Simulation summary

Q: What does DFT (r2SCAN) give for diffusion of the pair of substitutional Pd and a vacancy on Ni sites along the Σ5 (310)[001] symmetric tilt grain boundary in CsCl-type NiAl (remark: not checked against measurements)?
A: The ΔE_seg (reference: same defect in bulk NiAl, negative = segregation favored) is -0.76 eV.